Calculated properties

[r2SCAN] tetragonal C3A (I4/mmm, no. 139): ΔEf = -3.3 eV per atom [experimental value: Ca3Al2O6 (Pa-3): formation enthalpy -861 kcal/mol (298 K)]
[r2SCAN+SOC] monoclinic Y₃Sc₃C₂ (yttrium scandium carbide) (C2/m, no. 12), C2/m configuration, 50% heteroatomic pairs: ΔEf = -0.3 eV per atom
[WC] Mg8TiSi3O16 (Pm) (remark: doubtful: it includes the strain energy of another functional's geometry): ΔEf = -3.0 eV per atom
[SevenNet-l3i5 (machine-learned potential)] monoclinic intermetallic Ba₃Ga₄Sn₂ (C2/m, no. 12): ΔEf = -0.6 eV per atom